First-principles data

[HSEsol] WPtAl (I-4m2, #119), point defect Ge(Al) (next to 6 Pt and 6 W), substituted fraction x = 1/8: DOS near E_F (about ±0.4 eV) = 0.347 states/eV per atom
[r2SCAN+SOC] NbIr (P4/mmm), Rh substituting for Nb, 12.5% Rh: DOS near E_F (about ±0.4 eV) = 0.757 states/eV per atom
[BEEF-vdW] B2 PdCu (Pm-3m), Ge substituting for Pd, 1 in 16 (remark: doubtful): DOS near E_F (about ±0.4 eV) = 0.608 states/eV per atom
[SCAN] Mg2CdY3Au2Ag (Amm2, #38): DOS near E_F (about ±0.4 eV) = 0.679 states/eV per atom
[DFT (r2SCAN)] CaMg8Y3 (P3m1, #156), point defect La(Y) (next to 3 Ca, 12 Mg and 1 Y), substituted fraction x = 1/9: DOS near E_F (about ±0.4 eV) = 0.861 states/eV per atom
[HSE12] Zr2Hf4SeS (Amm2, #38): DOS near E_F (about ±0.4 eV) = 0.380 states/eV per atom, excess enthalpy over a mechanical mixture of Cmcm ZrHf2S and Cmcm ZrHf2Se = 2.848 meV per atom
[HSE12s] WCoGe2Si2 (P4/mmm, #123): DOS near E_F (about ±0.4 eV) = 0.175 states/eV per atom
[r2SCAN+rVV10] CuAl4 (I4/mmm, #139), neutral point defect Al(Cu), cell size N_atoms = 25 (remark: doubtful: the k-mesh, or the interpolation on it, may be too coarse): DOS near E_F (about ±0.4 eV) = 0.315 states/eV per atom